Calculated properties

At the DFT (r2SCAN) level, LiPuO2(AsO4) (P-1, No. 2) shows a mean atomic volume of 14 Å³ per atom.